First-principles data

calcium manganese oxide CaMn<sub>2</sub>O<sub>5</sub> (Pmmn, No. 59) by MS2 -> max. atomic spin moment m<sub>s</sub> 2.523 Bohr magnetons
Ag-Ga compound Ag<sub>8</sub>Ga (I4/mmm, No. 139) by DFT-HSE06 -> calculated electronic band gap 0.00 eV
zinc manganese silicide ZnMnSi (P4/nmm, No. 129) by DFT-HSE06 (remark: not the ground state; doubtful: the cell isn't fully relaxed) -> density of electronic states g(E) within roughly 0.2 eV on either side of the Fermi level 0.312 states/eV per atom, spin polarization P close to the Fermi level -29.34 %, max. atomic spin moment m<sub>s</sub> 3.973 Bohr magnetons
Ru-Co compound Ru<sub>7</sub>Co (Fm-3m, No. 225), +1.6% isotropic strain within the (001) plane by DFT (LDA) -> calculated electronic band gap 0.00 eV
Cd<sub>4</sub>SSe<sub>2</sub>Te (P-4m2, No. 115), under uniaxial strain of -1% in the [001] direction by DFT-r2SCAN -> electron effective mass m* 0.10 m₀
Ti3B2O (C2/c) by DFT-r2SCAN -> cell volume per atom 10.7 A^3/atom
Tl<sub>2</sub>PbF<sub>2</sub>I<sub>4</sub> (I4/mmm, No. 139) by DFT (LDA) (remark: doubtful: the gap is so narrow that the bands may be inverted) -> orientationally averaged effective hole mass (harmonic average) 0.935 m₀
Sc3InS6 (Cmc21) by PET-MAD-S 1.6 (machine-learned potential) (remark: without LO-TO splitting) -> maximum zone-center phonon frequency (no LO-TO splitting) 366 cm^-1
Na<sub>2</sub>Sn<sub>3</sub>GeTe<sub>6</sub> (C2/m, No. 12) by DFT-r2SCAN -> density of electronic states g(E) within roughly 0.4 eV on either side of the Fermi level 0.375 states/eV per atom
Y-Pd-Al compound YPd<sub>2</sub>Al<sub>3</sub> (P6/mmm, No. 191) by DFT-r2SCAN -> cell volume per atom 17.4 A^3/atom
V-Pd-Ag-Au compound V<sub>4</sub>Pd<sub>4</sub>AgAu<sub>3</sub> (C2, No. 5), +0.5% isotropic strain within the (001) plane by DFT-r2SCAN (remark: doubtful) -> cell volume per atom 15.4 A^3/atom
Ti-Nb-In compound TiNb<sub>6</sub>In (Amm2, No. 38) by MACE-MPA-0 (machine-learned potential) -> VRH shear modulus G 40.40 GPa, Young's modulus E in the Hill approximation 111.6 GPa, Poisson's ratio ν<sub>H</sub> in the Hill approximation 0.381, v<sub>L</sub> (polycrystal) 5.097 km/s, transverse elastic wave velocity in the polycrystal 2.234 km/s, Θ<sub>D</sub> (elastic) 284.1 K
Y<sub>8</sub>ON (C2, No. 5), +3% isotropic strain within the (010) plane by vdW-DF2 -> density of electronic states g(E) within roughly 0.2 eV on either side of the Fermi level 1.368 states/eV per atom
scandium sulfide Sc<sub>4</sub>S<sub>3</sub> (R-3m, No. 166) by r²SCAN+rVV10 -> ρ<sub>calc</sub> 3.454 g/cc, average nearest-neighbor distance 2.573 Å, unit-cell parameter a 3.611 Å, c-axis length 35.25 Å, average Sc-site bond length (first coordination sphere) 2.586 Å
Mn-Au-Ni-Al compound MnAuNiAl (Pmmm, No. 47), in the MnRhNiAl lattice by DFT (LDA) -> element-resolved orbital moment for the most magnetic element 0.012 Bohr magnetons
C<sub>2</sub>I<sub>4</sub>O<sub>2</sub>Pt<sub>2</sub> (C2/c, No. 15), +0.8% isotropic strain within the (010) plane by rev-vdW-DF2 (remark: doubtful) -> orientationally averaged effective hole mass (harmonic average) 1.928 m₀
oxammite (C<sub>2</sub>H<sub>10</sub>N<sub>2</sub>O<sub>5</sub>), under an applied pressure of 4 GPa by r²SCAN+D3(BJ) -> calculated electronic band gap 3.67 eV
SiSb<sub>4</sub>Se<sub>7</sub> (P-3m1, No. 164), in the SiBi<sub>4</sub>Se<sub>7</sub> lattice by BEEF-vdW -> C<sub>33</sub> 11.71 GPa, C<sub>44</sub> 4.34 GPa, Poisson's ratio ν<sub>H</sub> in the Hill approximation 0.209
InSbF<sub>6</sub> (C2/m, No. 12) by DFT-HSE06 (remark: doubtful: it includes the strain energy of another functional's geometry) -> E<sub>form</sub> -2.46 eV atom⁻¹
Co-Ag-Ti compound Co<sub>4</sub>AgTi<sub>5</sub> (P4/mmm, No. 123) by DFT-PBEsol (remark: without LO-TO splitting) -> maximum zone-center phonon frequency (no LO-TO splitting) 308 cm^-1
Ge<sub>3</sub>Bi<sub>2</sub>Se<sub>6</sub> (R3m, No. 160), under an applied pressure of 1 GPa by r²SCAN+rVV10 -> cell volume per atom 24.9 A^3/atom
hafnium tungsten nitride HfW<sub>2</sub>N<sub>3</sub> (P2<sub>1</sub>/m, No. 11) by HSEsol -> cell volume per atom 10.3 A^3/atom
cesium gold iodide Cs<sub>3</sub>Au<sub>2</sub>I (P4/mmm, No. 123) by DFT (LDA) -> electron effective mass m* 0.29 m₀
InBPSb (P3m1, No. 156) by DFT-PBEsol -> E<sub>form</sub> 0.15 eV atom⁻¹